First-principles data

Ti2Cu3 contact to SiGe(110) by r2SCAN with HSE06 band edges (remark: this method failed its lab check) => n-type Schottky barrier height 0.47 eV, p-type Schottky barrier height 0.56 eV
film of ZrRu(111) on Bi(0001) by r2SCAN+rVV10 => interface separation energy 2.68 J/m^2, minimum atom–atom distance between film and substrate 2.87 Å, work function difference (ZrRu minus Bi) -0.04 eV
amorphous Al2O3 with a crystalline Nb3ZrN4 metal gate by r²SCAN (remark: a learned potential made the glass; this method failed its lab check) => EWF 5.050 eV
ZnSe(110) deposited on CuAlSe2(110) by r2SCAN+rVV10 with HSE06 band edges => ΔEv (ZnSe relative to CuAlSe2) -0.48 eV
Pnma YCuS2(001) on P-3m1 SnSe2(0001) by r2SCAN+rVV10 => interface separation energy 0.33 J/m^2, minimum atom–atom distance between film and substrate 2.38 Å, interface dipole 0.06 eV
ScGa2 contact to AlN(10-10) by r²SCAN => interfacial energy 1.46 J/m^2
C2/c Y2MoO6(100) on I4/mmm Sr2ZnN2(001) by r2SCAN+rVV10 with HSE06 band edges => ΔEv (Y2MoO6 relative to Sr2ZnN2) -2.49 eV, ΔEc (Y2MoO6 relative to Sr2ZnN2) -0.78 eV
amorphous Sr0.8Nb0.2O1.3/4H-SiC interface by dielectric-dependent PBE0 (remark: a learned potential made the glass) => calculated band gap of the dielectric 5.031 eV
film of Pt2Si(112) on InGaN2(100) [wurtzite (11-20)] by r2SCAN+rVV10 (remark: this method failed a lab check: work of separation) => interface separation energy 2.08 J/m^2
In0.0625Al0.5625Ga0.375As–SiGe (Ge fraction 0.90625) heterointerface, strained to Ge (110) by HSE06 with spin–orbit coupling (remark: this method failed a lab check: barrier for electrons) => ΔEc (Si0.09375Ge0.90625 relative to In0.0625Al0.5625Ga0.375As) -0.233 eV
CaZn2As2(0001) deposited on BeSe(110) by r2SCAN+rVV10 with HSE06 band edges => ΔEv (CaZn2As2 relative to BeSe) 1.50 eV, ΔEc (CaZn2As2 relative to BeSe) -0.62 eV
film of RuO2(110) on TiAl(001) by r2SCAN+rVV10 => interface separation energy 6.55 J/m^2, minimum atom–atom distance between film and substrate 1.83 Å, work function difference (RuO2 minus TiAl) 0.78 eV
FeP2(101) deposited on Cs2Se3(010) by r2SCAN+rVV10 with HSE06 band edges => ΔEv (FeP2 relative to Cs2Se3) 0.65 eV, ΔEc (FeP2 relative to Cs2Se3) 0.63 eV
NbFeSb(110) deposited on TiO2(101) (I4_1/amd) by r2SCAN+rVV10 with HSE06 band edges => ΔEv (NbFeSb relative to TiO2) 2.75 eV, ΔEc (NbFeSb relative to TiO2) 0.41 eV
F-43m GaAs(110) on P-4m2 AlInAs2(112) [zincblende (110)], fit 2 by r2SCAN+rVV10 with HSE06 band edges (remark: not checked against measurements) => ΔEv (GaAs relative to AlInAs2) 0.19 eV, ΔEc (GaAs relative to AlInAs2) 0.10 eV
Ti contact to GaP(100) by r²SCAN => interfacial energy -1.70 J/m^2